{"compound": "elementary step Zn(C2H5)2* → Zn(C2H5)* + C2H5* on Rh(111) in the presence of 5.0 preadsorbed C2H5 per nm²", "system": "1.01 nm² cell", "method": "optB88-vdW//rev-vdW-DF2", "remark": "the same calculation in rev-vdW-DF2 missed its lab check on clean surfaces' barriers; an adsorbed state may be short-lived; only a state on top of the layer, and a chemisorbed one may have been missed; the saddle has no imaginary mode on a rigid slab; getting through the layer probably has a higher barrier; the saddle is mainly another motion than the bond's breaking", "intrinsic activation energy of the surface step, from the adsorbed reactant [eV]": 0.32}
{"compound": "Al(CH3)ClF* → AlClF* + CH3* on Al/Ru-terminated RuAl(110)", "method": "RPBE//rev-vdW-DF2", "intrinsic activation energy of the surface step, from the adsorbed reactant [eV]": 0.25, "Ea,app (from the gas-phase reactant) [eV]": -0.76}
{"compound": "cleavage of MoOCl4* into MoCl4* + O* on a tetragonal MoSi2(112) slab terminated by Si and pre-covered by 6.5 CH3 per nm²", "system": "1.24 nm² cell", "method": "rev-vdW-DF2", "remark": "this method missed its lab check on clean surfaces' barriers; the surface itself rearranges; the layer rearranges into a higher form than its reference, and a lower one may exist; an adsorbed state may be short-lived; the layer has a lower arrangement that the search missed; the saddle has no imaginary mode on a rigid slab; may include a further rebuilding of the surface", "intrinsic activation energy of the surface step, from the adsorbed reactant [eV]": 1.56}
{"compound": "reaction Ni(tmeda)Cl* → NiCl* + tmeda* on Ni(111)", "system": "tmeda: tetramethylethylenediamine", "method": "RPBE//rev-vdW-DF2", "remark": "only an estimate, as no saddle converged", "intrinsic activation energy of the surface step, from the adsorbed reactant [eV]": 1.58}